Computed values

Crystal  Symmetry  Theory  Volume per atom [A^3/atom]
ZrPCl  P3m1  PET-OMAD-S+D3(BJ) (machine-learned potential)  21